Crystal	Space group	System	Theory	Remark	Result	experiment
Sn2SiGeO8	Immm	-	DFT (LDA)	-	mean electron effective mass 0.23 electron masses	-
MgCdZn2S4	Cm	(010) surface, 3.9 Å film	PET-OMat-S (machine-learned potential)	-	surface energy 0.31 J/m²	-
ordered AlTe0.5Se0.5	-	As-for-Te substitution (As_{Te}) (site 3 of 3) in a sheet, x_As = 11.1%	PBE+D3(BJ)	-	net spin moment of the cell 1 μB; largest spin moment on one atom 0.404 μB	-
FeTi2S4(001) surface	C2/m	10.0 Å thick film	DFT (LDA)	doubtful	surface energy 1.91 J/m²	-
Ni2AlBi(100) surface	Pmn21	5.9 Å thick film	DFT-PBE	-	density of states within about 0.2 eV of the Fermi level 0.630 states/eV per atom	-
Hf2TiSe6	C2/m	neutral Se vacancy (next to 1 Hf and 2 Ti), 27-atom cell, from the pure elements	rev-vdW-DF2	-	formation energy 2.46 eV	-
YCoNi4	Cmmm	-	revPBE	-	density of states within about 0.4 eV of the Fermi level 1.116 states/eV per atom; spin polarisation near the Fermi level -48.29 %; largest spin moment on one atom 1.452 μB	-
orthorhombic BaI2	-	-	DFT-PBE	-	formation energy -1.95 eV per atom	formation enthalpy = -144 kcal/mol (PbCl2 type, 298 K)
Nb6AlIn	Pm-3	-	DFT-PBEsol	-	volume 17.6 Å³ per atom	-
wurtzite CdS	P63mc	neutral vacancy on the S sublattice (V_{S}), 36 atoms/cell	HSE06@PBE	-	calculated widest gap near the Fermi level 2.382 eV; calculated gap between filled and empty levels 2.382 eV	undoped CdS (wurtzite, P63mc): band gap = 2.42 eV (at Γ)
hcp Ag	P63/mmc	(11-20) surface, 7.3 Å film	rev-vdW-DF2	doubtful	density of states within about 0.2 eV of the Fermi level 0.252 states/eV per atom	-
ZrTiGe2Si2(110) surface	F222	11.0 Å thick film	rev-vdW-DF2	-	work function 4.09 eV	-
MgCdZn4O6	P3m1	S substituting for O (site 3 of 6), 1 in 18	MACE-MPA-0+D3(BJ) (machine-learned potential)	-	substitution energy 2.07 eV	-
PbAl2O4	Ama2	-	DFT-PBEsol	-	formation energy -2.50 eV per atom	-
ordered AlP0.25As0.75	Pmm2	-	GFN1-xTB (tight binding)	-	volume 21.5 Å³ per atom	-
AuBr	Fddd	Se-for-Br substitution (Se_{Br}), +2% (110) epitaxial strain, dopant fraction 1/16	DFT-PBE	-	substitution energy 0.85 eV	-
CuO(101) surface	P42/mmc	5.1 Å thick film	rev-vdW-DF2	-	density of states within about 0.2 eV of the Fermi level 0.639 states/eV per atom	-
ordered Mg0.8Zn0.2O	C2/m	-	DFT-PBE	doubtful: it includes the strain energy of another functional's geometry	formation energy -2.27 eV per atom	-
ordered GaSe0.75S0.25	P3m1	Hg-for-Ga substitution (Hg_{Ga}) (site 1 of 4), 1 out of 16	PBE+D3(BJ)	doubtful: the moment doesn't fit the electron count, so bands are partly filled on this k-mesh	net spin moment of the cell 0.552 μB; largest spin moment on one atom 0.026 μB	-
ordered CdTe0.5Se0.5	P-4m2	-	rSCAN	doubtful: it includes the strain energy of another functional's geometry	energy of mixing from CdTe and CdSe in the F-43m structure 15.00 meV/atom	-
InGa4P2As3	R3m	-	SevenNet-0+D3(BJ) (machine-learned potential)	-	shear modulus (Hill average) 24.94 GPa; Young's modulus (Hill average) 66.53 GPa; elastic constant C11 101.0 GPa; elastic constant C12 49.91 GPa; elastic constant C13 45.00 GPa; elastic constant C33 118.9 GPa	-
ScIn3Si4O14	C2	-	DFT-PBEsol	-	density 4.594 g/cm³; mean distance to the nearest neighbour 1.722 Å; lattice constant a 10.28 Å; lattice constant b 8.619 Å; lattice constant c 6.602 Å; β of the conventional cell 116.2 °	-
SrPbHfTiO6	Pmmm	-	DFT-r2SCAN	doubtful: it includes the strain energy of another functional's geometry	energy of mixing from Sr2HfTiO6 and Pb2HfTiO6 in the P4/mmm structure -0.260 meV/atom	-
ordered Zr0.5Ti0.5Se2	P2/m	ultrathin sheet, 3 monolayers	PBE+D3(BJ)	-	mean distance to the nearest neighbour 2.586 Å; height between the outermost atoms 15.17 Å; mean spacing of the layers 5.974 Å	-
tetragonal WSi2(100) surface	I4/mmm	9.7 Å thick film	DFT-PBE	-	mean distance to the nearest neighbour 2.574 Å; distance between the film's outermost nuclei 8.012 Å; shortest distance between two atoms 2.529 Å	-
TiW2(001) surface	Fmmm	6.7 Å thick film	DFT-PBE	-	density of states within about 0.2 eV of the Fermi level 1.034 states/eV per atom	-
In2Ga2AsSb3	Amm2	-	DFT-PBEsol	doubtful	elastic Debye temperature 226.2 K	-
L10 PdAu	P4/mmm	(110) surface, 6.0 Å film	DFT-r2SCAN	doubtful	density of states within about 0.2 eV of the Fermi level 0.978 states/eV per atom	-
Ge3C(10-10) surface	P63mc	9.3 Å thick film	DFT-PBEsol	-	density of states within about 0.2 eV of the Fermi level 0.312 states/eV per atom	-
HfTiN2	P2/m	V substituting for Ti (site 2 of 2), 1 in 6	DFT-PBE	-	substitution energy 1.46 eV	-
zinc blende CdSe	F-43m	-	DFT-PBE	-	bulk modulus 46 GPa	CdSe (P63mc): bulk modulus = 53 GPa
V2CN(110) surface	P4/mmm	6.2 Å thick film	DFT (LDA)	-	work function 4.42 eV	-